Calculated properties

HSEsol predicts that Ru$_{8}$Si (I4/mmm, no. 139) has a density of states within about 0.2 eV of the Fermi energy of 0.605 states/eV per atom.
AM05 predicts that MnCoPd$_{2}$Ni$_{2}$ (P2/m, no. 10) (+1.5% uniaxial strain along [010]) has a density of states within about 0.2 eV of the Fermi energy of 1.153 states/eV per atom, a spin polarization near the Fermi level of -29.56 % and a largest local spin magnetic moment μ$_{spin}$ of 3.245 μB.
MS-B86bl gives Ca$_{2}$TaPt$_{4}$Si$_{3}$ (P$\bar{4}$m2, no. 115) a density of states within about 0.2 eV of the Fermi energy of 0.651 states/eV per atom.
optB86b-vdW gives Co$_{2}$PdGeSi$_{2}$ (P4/mmm, no. 123) a density of states within about 0.2 eV of the Fermi energy of 0.681 states/eV per atom, a spin polarization near the Fermi level of -36.79 % and a largest local spin magnetic moment μ$_{spin}$ of 0.509 μB.
LDA predicts that LaPtAuAl$_{2}$ (P4/nmm, no. 129) has a density of states within about 0.2 eV of the Fermi energy of 0.638 states/eV per atom.
r2SCAN+rVV10 predicts that HfTaSeTe$_{3}$ (Pm, no. 6) has a density of states within about 0.2 eV of the Fermi energy of 0.446 states/eV per atom.
LDA predicts that MoIr$_{2}$Co (Cmcm, no. 63) (+1.5% biaxial strain in the (001) plane, other dimensions held) has a density of states within about 0.2 eV of the Fermi energy of 0.918 states/eV per atom.
r2SCAN predicts that Mn$_{3}$Ge (P6$_{3}$/mmc, no. 194) has a density of states within about 0.2 eV of the Fermi energy of 0.728 states/eV per atom, a spin polarization near the Fermi level of -28.37 % and a largest local spin magnetic moment μ$_{spin}$ of 3.522 μB. Measurements on it find an ordered moment of 2.4 μB (D0_19, for Mn, 77 K, composition Mn3.4Ge).
r2SCAN gives Zr$_{3}$AlN (Cmcm, no. 63) a density of states within about 0.2 eV of the Fermi energy of 0.525 states/eV per atom.
OFR2 gives FeB-type zirconium monogermanide (at 8 GPa) a density of states within about 0.2 eV of the Fermi energy of 0.225 states/eV per atom.
SCAN predicts that Y2Pb (P4/nmm) has a density of states within about 0.2 eV of the Fermi energy of 0.574 states/eV per atom.
r2SCAN+rVV10 gives Ti4TaAl5 (P4/mmm) (-0.8% biaxial strain in the (001) plane) a density of states within about 0.2 eV of the Fermi energy of 0.711 states/eV per atom.
AM05 predicts that ZrMoCN (R3m, no. 160) has a density of states within about 0.2 eV of the Fermi energy of 0.362 states/eV per atom and an average electron speed at the Fermi level of 5.084 10⁵ m/s.
LDA predicts that Pt7Al (Fm-3m) (+2% uniaxial strain along [111]) (remark: doubtful: the average over energy may be far from the value at the Fermi level itself, and can even change the other way) has a density of states within about 0.2 eV of the Fermi energy of 1.097 states/eV per atom.
r2SCAN+SOC gives Hf$_{2}$CrMn (Fm$\bar{3}$m, no. 225) (-3% uniaxial strain along [111]) a density of states within about 0.2 eV of the Fermi energy of 0.654 states/eV per atom, a largest local spin magnetic moment μ$_{spin}$ of 2.654 μB and a highest atom-resolved orbital moment m$_{L}$ in absolute value of 0.086 μB.
r2SCAN predicts that Hf$_{3}$TaP$_{4}$ (P3m1, no. 156) has a density of states within about 0.2 eV of the Fermi energy of 0.305 states/eV per atom.
PBEsol predicts that Hg$_{2}$Pt$_{2}$Ga (Immm, no. 71) has a density of states within about 0.2 eV of the Fermi energy of 0.350 states/eV per atom.
PBEsol gives ZrAgGe$_{2}$ (P4/nmm, no. 129) a density of states within about 0.2 eV of the Fermi energy of 0.418 states/eV per atom, a VRH shear modulus G of 68.60 GPa, a VRH-averaged elastic modulus E of 173.3 GPa, an elastic stiffness c11 of 200.3 GPa, an elastic stiffness c12 of 103.4 GPa and an elastic stiffness c13 of 80.88 GPa.
LDA predicts that TiMn2 (Fd-3m) (spins up-up-down-down) has a density of states within about 0.2 eV of the Fermi energy of 1.622 states/eV per atom and a largest local spin magnetic moment μ$_{spin}$ of 0.001 μB.
rev-vdW-DF2 gives Pt$_{2}$Ge$_{3}$Se$_{5}$ (R$\bar{3}$m, no. 166) (remark: doubtful) a density of states within about 0.2 eV of the Fermi energy of 0.456 states/eV per atom.
PBEsol predicts that Sc$_{3}$RhCu$_{2}$Al$_{3}$ (P$\bar{6}$2m, no. 189) has a density of states within about 0.2 eV of the Fermi energy of 0.827 states/eV per atom.
r2SCAN gives CaTiN2 (I41/amd) a density of states within about 0.2 eV of the Fermi energy of 0.028 states/eV per atom.
N12 predicts that TaW4Cr4 (I4/mmm) (+2% biaxial strain in the (001) plane) has a density of states within about 0.2 eV of the Fermi energy of 0.582 states/eV per atom.
rev-vdW-DF2 gives FeSCl (C2/m, no. 12) a density of states within about 0.2 eV of the Fermi energy of 0.488 states/eV per atom, a spin polarization near the Fermi level of -3.97 % and a largest local spin magnetic moment μ$_{spin}$ of 1.045 μB.